Simulation summary

| compound | case | theory | remark | max. recoil KE of any O slab atom [eV] | max. recoil KE of any Hf slab atom [eV] | max. recoil KE of any F slab atom [eV] | max. recoil KE of any H slab atom [eV] |
|---|---|---|---|---|---|---|---|
| fluorinated monoclinic HfO2(-111), with 18.3 F per nm², after adding 3.1 HF per nm² | one impact of a neutral 25 eV Ar atom, incident along the normal, aimed at a point 0.1 Å from the highest Hf atom, on a line that passes 0.82 Å from F 1.7 Å above the top and 0.10 Å from Hf at the top, slab at 0 K | r2SCAN molecular dynamics | the total energy wasn't well conserved; one trajectory, not a mean | 0.66 | 2.22 | 13.02 | 2.18 |